Calculations on a Ga atom (neighbours O at 1.80, 1.80, 1.88 and 1.91 Å; nearest metal Zn at 2.97 Å; 2.62 Å from the defect) at an O vacancy (charge +2; the missing O was bonded to 2 In and 1 Ga; nearest metals In at 2.1 Å, In at 2.5 Å, Ga at 2.6 Å, Ga at 3.2 Å and Zn at 3.6 Å) in amorphous InGaZnO4 of low density (5.53 g/cm³) with r2SCAN ΔSCF (remark: not checked against measurements; a learned potential made the glass; includes a lasting rearrangement of the glass; without the cell's charged background, about 0.2 eV higher per unit of positive charge) yield a Ga 2p core-level binding energy shift relative to the Ga average in the defect-free film of 0.11 eV.